DFT results

Calculations on Mg3Rh2PdIn3 (space group P-62m) with r²SCAN yield an absorptive part of the interband relative permittivity at 0.5 eV of 80, an absorptive part of the interband relative permittivity at 0.75 eV of 51, an absorptive part of the interband relative permittivity at 1 eV of 31, an absorptive part of the interband relative permittivity at 1.25 eV of 20, an absorptive part of the interband relative permittivity at 1.5 eV of 16 and an absorptive part of the interband relative permittivity at 2 eV of 14.
With r²SCAN, we obtain for Zr3NbFe4 (space group P4/mmm) a volume scaling exponent of the magnetic moment of 2.35 and an incompressibility K of 144 GPa.
Calculations on HfZrPdAg (space group P4mm) with r²SCAN yield a width of the energy range where the principal components of Re ε differ in sign of 0.00 eV and an average interband dielectric loss factor ε″ over the 800–2500 nm band of 28.
With r2SCAN+rVV10, we obtain for GaHf2Te4 (space group C2/m) a ρλ along the worst axis of 77.4 ×10⁻¹⁶ Ω m².
Calculations on Sc2Mn3Si (space group P63/mmc) with r²SCAN yield a plasma energy ħω_p of 2.18 eV, a root mean square (RMS) electron velocity on the Fermi surface of 2.07 ×10⁵ m/s, an electrical resistivity times electron MFP of 23.6 ×10⁻¹⁶ Ω m², a plasma frequency along the direction where it is lowest of 1.67 eV, a highest plasma frequency ωp in any direction of 2.94 eV and a product of resistivity and electron mean free path along the most favourable axis of 14.3 ×10⁻¹⁶ Ω m².
With r²SCAN, we obtain for Cr4InAlC2 (space group P-6m2) a mean atoms-in-molecules (AIM) basin volume for Cr of 10.7 Å3, a mean atoms-in-molecules (AIM) basin volume for In of 21.3 Å3, a mean atoms-in-molecules (AIM) basin volume for Al of 16.5 Å3 and a mean atoms-in-molecules (AIM) basin volume for C of 10.4 Å3.
With r2SCAN+rVV10 shifted to the HSE06 gap, we obtain for C20H14I2N4O2 (space group P-1) a refractive index at 589 nm at 30° to the c axis of 1.62, an index of refraction at 589 nm along a principal axis tilted 46° from b of 1.78 and a refractive index at 589 nm in a direction 43° from the a axis of 2.85.
Calculations on ordered TiTa0.8Nb0.2 (space group C2/m) with r²SCAN yield a formation enthalpy of 0.07 eV/atom.